First-principles data

solid Ni(C8H17N4)2 (C8H17N4 has SMILES CN(C)N=CC=N[N-]C(C)(C)C) (crystal of discrete molecules packed in P-1, 2 f.u. in the primitive cell) was studied in rev-vdW-DF2 (remark: this method missed its lab check on differences between like compounds; this functional's sublimation energies depend on the pseudopotentials), where its E_sub (no ZPE or thermal corrections) equals 137.0 kJ mol⁻¹, its latent heat of sublimation at 298 K, estimated by subtracting 2RT from the static energy equals 132.0 kJ mol⁻¹, its energy required to separate the crystal into isolated molecules frozen at their crystal geometry equals 140.8 kJ mol⁻¹ and its monomer relaxation energy E(optimized) − E(crystal geometry) equals -3.8 kJ mol⁻¹.
Within rev-vdW-DF2//r2SCAN+rVV10, the etch step (*O)3SiF + CF4(g) → (*O)2SiF2 + *OCF3 (CF4 breaking the Si-O back bond) on α-cristobalite SiO2 cut along the (101) plane and hydroxylated to 4.9 Q³ Si–OH groups per nm² (1.63 nm² surface cell) (remark: r2SCAN+rVV10 missed its lab check on barriers) is found to have an E_act (adsorbed reactants → TS) of 3.23 eV, a saddle-point energy relative to the separated-reactant asymptote of 3.06 eV, an activation energy of the reverse reaction of 2.56 eV and a ΔE‡_overall (maximum of E_j − E_i with state j after state i) of 3.23 eV.
Within r2SCAN+rVV10, a 4-atom Ir cluster on bare ZrN(100) (lowest form found, unreacted with the surface) (remark: this method missed its lab check) is found to have an energy per atom to break the cluster up completely into isolated adatoms on the surface of 0.68 eV, a ΔE per atom relative to bulk metal of 1.16 eV, an average energy per atom needed to remove all atoms of the cluster from the surface to vacuum as free atoms of 6.42 eV and an energy to split into supported clusters of 2 and 2 atoms of 1.55 eV.
tetragonal (P42/nmc) Hf0.5Zr0.5O2 with Gd on 12.5% of the cation sites and compensating vacancies on 3.12% of the O sites (clamped to the polar phase's (111) plane at +2% biaxial strain, in its own lowest orientation, one quasi-random Hf14Zr14Gd4O62 cell) was studied in r2SCAN (remark: the same calculation in r2SCAN+rVV10 missed its lab check; the tetragonal cell is distorted, and is tetragonal only on average; linear only in small fields), where its average clamped static dielectric constant equals 40.5, its out-of-plane static permittivity at fixed strain, fourfold axis about 55° from the film normal equals 27.3, its smallest principal component of the clamped static dielectric tensor equals 25.6, its intermediate principal component of the static permittivity tensor (clamped) equals 29.3 and its maximum principal value of the clamped static dielectric tensor (constant strain) equals 66.5.
Within r2SCAN+rVV10, an M-phase (P21/c) HfO2 (-101) film with 8 layers of metal ions and vacuum on both sides (each surface carrying 5 added H2O per 35 Å²) (remark: not checked against measurements; some molecules are loosely bound and turn easily; sensitive to the arrangement of H) is found to have a mean Bader charge of H2O bound to no cations (at the face with the lower vacuum level) of 0.00 e, a mean bond distance of H2O attached to 1 cation on the side with the lower vacuum level of 2.26 Å and an average net Bader charge of H2O with 1 cation neighbor at the lower-vacuum-level surface of 0.00 e.
the aqueous equilibrium [Fe(H2O)6]³⁺ + C10H12N2O8⁴⁻ ⇌ [Fe(C10H12N2O8)(H2O)]⁻ + 5 H2O (ligand, in any protonation state: ethylenediaminetetraacetate) was studied in ωB97M-V/SMD//B3LYP-D4 with 12 explicit outer waters (remark: this method missed its lab check; the method's mean absolute error on like measurements is 1.8 log units; a ligand is largely a radical, so the oxidation state is only formal), where its log K for binding at 25 °C equals 43.6 and its standard Gibbs free energy change for the reaction at 25 °C equals -249.1 kJ mol⁻¹.
Within RPBE, the vacancy-mediated jump of one Mn solute atom into an adjacent vacant Au site in gold in Fm-3m (jump distance 2.92 Å, fractional displacement (0, 0.5, 0.5)) (remark: not checked against measurements) is found to have a forward hop barrier of 0.55 eV.
Within ωB97M-V//ωB97X-D3(BJ), gaseous MoPhF5 (name: pentafluoro(phenyl)molybdenum) is found to have a Mo 4d character of the excess-electron orbital in the relaxed anion of 69 %, a F 2p character of the excess-electron orbital in the relaxed anion of 24 %, a portion of the geometry-optimised anion's extra-electron orbital falling outside the shells occupied in the free atoms of 6 % and a r.m.s. radius of the attached electron's orbital in the geometry-optimised anion of 1.3 Å.
Within rev-vdW-DF2, the surface reaction cyclo[C(CHC)CCHCHCH](ads) → cyclo[C(CHC)CCCHCH](ads) + H(ads) on Ir(111) (remark: not checked against measurements) is found to have a ΔE_rxn (species adsorbed separately) of 0.47 eV.
lead- and fluorine-doped TiO2 anatase (1 Pb in place of titanium and 2 F in place of oxygen in 8 formula units) (lowest-energy config. found, stress = 0, SG P-42m, ideal anatase axes, a ≤ b, single domain, const. strain, T = 0 K) was studied in PBEsol (remark: the same calculation in r2SCAN+rVV10 missed its lab check), where its large-signal ε_r (E ∥ b, ±1 MV/cm) equals 50.8, its electric-field-induced polarisation in the b direction under 1 MV/cm equals 4.41 μC/cm² and its energy-storage density W at E = 1 MV/cm (E ∥ b) equals 2.17 J/cm³.
polar orthorhombic (Pca21) ZrO2 with La on 6.25% of the cation sites and compensating vacancies on 1.56% of the O sites ((111)-oriented film, ε = -1% (biaxial), one Zr30La2O63 special quasirandom structure, monodomain, x1 along the long cell axis, x3 along P referenced to fluorite) was studied in r2SCAN (remark: not checked against measurements), where its e33 equals -1.61 C/m2, its e31 equals -1.57 C/m2, its e32 equals -1.92 C/m2, its e15 equals -0.42 C/m2 and its e24 equals 0.69 C/m2.
O occupying an interstitial site at an asymmetric Σ = 75 grain boundary (52.2°, boundary planes (3 -4 0) and (2 -11 10)) in CsCl-type NiAl (site 1 of 141, sorted from most to least stable with an ML potential, 0.81 solute atoms nm⁻²) was studied in r2SCAN (remark: not checked against measurements; may depend on the cell's size), where its ΔE_seg relative to the lowest-energy bulk site in NiAl (negative values favor segregation) equals -2.16 eV.
Within r2SCAN-D4//ωB97X-D3(BJ), the gas-phase dissociative electron attachment e⁻ + GeHEt3 → GeEt3⁻ + H (remark: not checked against measurements) is found to have a thermodynamic threshold (T = 0 K) of 2.25 eV.
Within r2SCAN, titanium disilicide in Fddd (C54-type cell with b the shortest axis and c the longest) is found to have a Bader charge of Si (on the site beside 5 Si and 5 Ti) of -0.61 e and a Bader charge of Ti (on the site beside 10 Si) of 1.22 e.
the reaction TiCpN* → TiN* + (Cp)* on N/Ti-terminated TiN(100) was studied in harmonic transition-state theory on r2SCAN+rVV10//rev-vdW-DF2 (remark: the same calculation in rev-vdW-DF2 missed its lab check on barriers), where its log10 of the forward rate coefficient in s⁻¹ at 200 °C equals -5.0, its log10 of the forward rate coefficient in s⁻¹ at 300 °C equals -1.8, its log10 of the forward rate coefficient in s⁻¹ at 400 °C equals 0.4 and its log10 of the reverse rate constant in s⁻¹ at 300 °C, per site at unit coverages equals 12.2.
Within PBE0-D3(BJ)//ωB97X-D3(BJ), the gas-phase dissociative electron attachment e⁻ + CoCp(C2H4)2 → Co(C2H4)2 + Cp⁻ (remark: not checked against measurements; the double hybrid and the other functionals disagree) is found to have a thermodynamic threshold (T = 0 K) of 0.92 eV.
A C atom (in C4H10Ga; bonded to 2 H, C and Ga, and to Mo of the surface) of reacted GaEt3 (split into C4H10Ga (on Mo) and C2H5 (on Mo)) on bare Mo(110) (coverage 0.89 per nm²) was studied in r2SCAN on r2SCAN+rVV10 geometries (remark: other products may be lower), where its net Bader charge of the carbon atom in the ground state equals -0.39 e, its QTAIM charge of C in the presence of the core hole, including the hole's charge equals -1.19 e and its adsorbate's uptake of Bader electrons in response to core ionisation (overstates the charge transfer) equals 0.70.
Within HSE06, substitutional In on an Hf site near the amorphous HfO2/amorphous InGaZn4O7 interface (distance to interface 1 = 0.7 Å, in a-HfO2, O coordination number 5) (remark: one site in one model; a metastable level; this method missed its lab check; includes rebonding) is found to have a mass-weighted displacement ΔQ between charge states +1 and 0 of 15.6 amu^½ Å.
A freestanding 0.41-nm-thick (11-20)-oriented thin film of osmium in P63/mmc (3 ML, T = 300 K, I ∥ [0001]) was studied in PBEsol + non-self-consistent spin-orbit coupling on rescaled r2SCAN geometries (remark: not checked against measurements; functionals differ widely on its moments), where its ballistic conductance per unit width for a Fermi level shift of -0.2 eV equals 5.64 G₀/nm, its ballistic conductance per unit width for a Fermi level shift of -0.1 eV equals 6.48 G₀/nm, its ballistic conductance per unit width for a Fermi level shift of +0.1 eV equals 7.11 G₀/nm and its ballistic conductance per unit width for a Fermi level shift of +0.2 eV equals 7.48 G₀/nm.
fluorite-type In2Au (orientation-averaged, single crystal, diffuse surface scattering (p = 0)) was studied in r2SCAN + a Boltzmann size-effect model (remark: not checked against measurements; its bulk resistivity comes from a calculation that missed its lab check), where its electrical resistivity at T = 295 K for a square cross-section interconnect line with 5 nm width equals 29.6 μΩ-cm, its electrical resistivity at T = 295 K for a square cross-section interconnect line with 10 nm width equals 18.7 μΩ-cm, its electrical resistivity at T = 295 K for a square cross-section interconnect line with 20 nm width equals 13.1 μΩ-cm and its electrical resistivity at T = 295 K for a square cross-section interconnect line with 50 nm width equals 9.71 μΩ-cm.
the gas-phase dissociative ionization e⁻ + Hf(OtBu)3 → Hf(OtBu)2 + OtBu⁺ (rearranged) + 2 e⁻ was studied in B2GP-PLYP-D3(BJ)//ωB97X-D3(BJ) (remark: not checked against measurements), where its thermodynamic threshold (T = 0 K) equals 10.86 eV.
Within r2SCAN+rVV10//rev-vdW-DF2, an adlayer of atomic Al on Al-terminated θ-CuAl2(001) (surface cell area 1.46 nm²) (remark: not checked against measurements) is found to have an average formation energy per adsorbate with respect to solid Al, 0.7 adsorbates/nm² of 0.16 eV, an average formation energy per adsorbate with respect to solid Al, 10.9 adsorbates/nm² of 0.02 eV, an average formation energy per adsorbate with respect to solid Al, 13.7 adsorbates/nm² of 0.01 eV, an average formation energy per adsorbate with respect to solid Al, 14.4 adsorbates/nm² of 0.02 eV, an average formation energy per adsorbate with respect to solid Al, 15.1 adsorbates/nm² of 0.03 eV and an average formation energy per adsorbate with respect to solid Al, 15.7 adsorbates/nm² of 0.03 eV.
The etch step *CoCl + *Cl → CoCl2(g) (the Co is an adatom, and takes Cl from the terrace) on Co(0001) + 1.2 Cl nm⁻² (terrace) (0.84 nm² surface cell) was studied in transition-state theory on r2SCAN+rVV10 (remark: not checked against measurements; a higher saddle may lie on the way; the products lie above the transition state), where its log10 of the rate constant of the barrier-crossing step at 25 °C, with k in s⁻¹ equals 7.6, its log10 of the rate constant of the barrier-crossing step at 250 °C, with k in s⁻¹ equals 9.8 and its log10 of the rate constant of the barrier-crossing step at 600 °C, with k in s⁻¹ equals 11.0.
the adsorbate cyclo[CH2CH2CH2CHCH] on a CoAl(110) slab with Al and Co both in the terminating layer was studied in RPBE//rev-vdW-DF2 (remark: the same calculation in rev-vdW-DF2 missed its lab check), where its energy of adsorption (negative = exothermic) equals -0.20 eV and its formation energy referenced to gas-phase CH4 and H2 equals 5.17 eV.